{"formula": "Os2GaP", "sg": "P21, #4", "xc": "DFT (PBE)", "mean first-shell distance at the Os site [Å]": 2.407}